DFT results

With HSE06 on r2SCAN geometries, we obtain for an O atom (bonded to 2 In and 2 Ga at 1.84 to 2.32 Å) in amorphous In-Ga oxide (In:Ga = 1:2) (defect-free, quenched sample 3) (remark: such values missed their lab check; a learned potential made the glass) a ¹⁷O quadrupolar coupling constant C_Q of 1.92 MHz. Calculations on H interstitial in amorphous In-Sn-Zn-O (In:Sn:Zn = 4:1:1) (-1 charge, hydroxyl H on an O linked to In at 2.21, 2.23 Å and Zn at 2.25 Å, next O at 1.76 Å from H) with r²SCAN (remark: a learned potential made the glass; this method's wavenumbers just missed their lab check) yield a ν_O-H (harmonic) of 3456 1/cm, an O-H bond length of 0.978 angstrom and a H Bader charge of 0.60 e. Calculations on a Ga atom (bonded to 4 O; 3.79 Å from the defect) at interstitial H (charge -1; as a hydroxyl; nearest metals Ga at 2.5 Å, In at 2.7 Å, In at 2.8 Å, In at 3.0 Å and Ga at 3.0 Å) in amorphous In-Ga-Zn oxide (In:Ga:Zn = 2:3:1) with r²SCAN (remark: such values missed their lab check; a learned potential made the glass; it may ionize in a larger cell; metals trap two of the electrons, and in HSE06 such forms are almost never as stable as charge +1) yield a quadrupole interaction constant C_Q of the ⁷¹Ga nucleus of 26.4 MHz and an EFG tensor asymmetry of 0.80. With HSE06 ΔSCF, we obtain for a Hf atom (bonded to 6 O at 2.00 to 2.21 Å; 3.8 Å from the defect's centre; 5.6 Å into the amorphous HfO2 from the interface) at an O vacancy (charge 0; 6.6 Å into the amorphous HfO2 from the interface) in a stack of HfO2 on Si(001) (remark: atoms' shifts narrowly missed their lab check; one small model of the interface; the frozen core made Hf's shifts 21% too large in test molecules) a Hf 4f binding energy shift relative to the average inside the defect-free amorphous HfO2 of -0.42 eV. With HSE06, we obtain for an In monovacancy paired with Mo substituting for In in bixbyite indium oxide (charge +1, spin 1/2, on the In site with 6 O at a mean 2.18 Å and the In site with 6 O at a mean 2.19 Å, about C1 symmetry, nucleus: In with 6 O at 2.13 to 2.22 Å, 4.16 Å from the atom with the most spin) (remark: this charge is never the stable one; the isotropic part lacks core polarization) an isotropic hyperfine coupling constant a_iso for ¹¹⁵In of -17.6 MHz and an anisotropic ¹¹⁵In hyperfine interaction constant b (A∥ = a + 2b) of 0.71 MHz. Calculations on Ce substituting for Al in ordered Ga0.125Al0.875N in Cm (alloy with ordered site occupancy, 4b crystallographic site with 4 adjacent nitrogen atoms, 1.89 Å away on average) with r2SCAN with HSE06 band edges (remark: a charge may not be stable; not checked against measurements) yield a minimum stable charge q_min of -1 e. Calculations on the aqueous oxidation of the Ge-Ge bond of GeH-Ge at a corner of a ten-atom cage cut from germanium and capped with H, as on a (111) face (a cluster model of germanium) by H2O2 (3 extra explicit waters, c(etchant) = 1 mol/L, oxidation in one step) with ωB97M-V/C-PCM//B3LYP-D4 (remark: this method missed its lab check; the change with temperature is unreliable; B3LYP-D4 and ωB97M-V disagree, so the saddle may be misplaced; probably too high, as this functional overestimates saddles with a long O-O bond; ωB97M-V's barriers for Ge and SiGe are far above those from measured etch rates) yield a log10 of the Eyring rate constant per bond (s⁻¹) at 80 °C and 1 M etchant of -15.1. With LAK on r2SCAN geometries, we obtain for In-site-doped InP (F-43m) with 3.1×10²⁰ Ca atoms per cm³ (1.56% of that sublattice) (neutral dopants in a periodic supercell, lattice constants fixed at the undoped r2SCAN+rVV10 values, without SOC) (remark: the same calculation in HSE06 missed its lab check) a shift of the absorption edge to higher energy of 0.210 eV, an optical effective mass of the valence-band holes of 0.636 m_0 and an intraband plasma frequency of 0.815 eV. With rev-vdW-DF2, we obtain for the reaction dmap* + CH3CH2OH* → Hdmap* + CH3CH2O* on Ni(111) (Hdmap: 1-dimethylamino-2-propanol, dmap: 1-dimethylamino-2-propoxide) (remark: this method missed its lab check; the saddle has no imaginary mode on a rigid slab) an activation barrier with respect to the separately adsorbed reactants of 0.40 eV. With HSE06, we obtain for Li substituting for Al in alpha-alumina in R-3c (charge -1, spin 1/2, about C1 symmetry, nucleus: Al with 6 O at 1.83 to 1.97 Å, 1.87 Å from the atom with the most spin) a ²⁷Al quadrupolar coupling constant of -2.26 MHz, an asymmetry parameter of the electric-field-gradient (EFG) tensor of 0.24, a local spin population from Voronoi analysis of -0.007 electrons, an integrated s spin density inside the atomic PAW sphere of -0.003 electrons, a p-projected spin magnetization within the atom's PAW sphere of -0.005 electrons and a d-projected spin magnetization within the atom's PAW sphere of -0.001 electrons. With RPBE on r2SCAN+rVV10 geometries, we obtain for a shorted metal-ferroelectric-metal structure of Pca2_1 Hf0.5Zr0.5O2(001) with O-terminated IrO2(100) as top and bottom electrodes (8 cation planes thick, ordered alloy, rutile IrO2 strained to fit the film, abrupt single-domain model, polarization counted from cubic fluorite, with 1/2 O added and 1/2 H added for each outermost cation at its top interface, at the bottom electrode) (remark: the same calculation in r2SCAN+rVV10 missed its lab check; sensitive to spin; includes any change in the interface's bonding) a ΔΦB for electrons (P away from electrode − P toward electrode) of 1.83 eV. With harmonic transition-state theory on rev-vdW-DF2, we obtain for the NbBr5* + H* → NbBr4* + HBr* step on Si-terminated NbSi2(10-12) bearing a H precoverage of 9.8 atoms per nm² (cell cross-section 1.53 nm^2) (remark: this method missed its lab check on clean surfaces' barriers; the surface itself rearranges; the layer rearranges into a higher form than its reference, and a lower one may exist; it may split as it lands; the barrier may be too high, as the path starts above the reactants' lowest state; the saddle has no imaginary mode on a rigid slab; may be too fast, as any rise to the separated fragments isn't counted) a log10(kf/s⁻¹) at 200 °C, per site at unit coverages of -4.9, a log10(kf/s⁻¹) at 300 °C, per site at unit coverages of -1.5 and a log10(kf/s⁻¹) at 400 °C, per site at unit coverages of 0.8.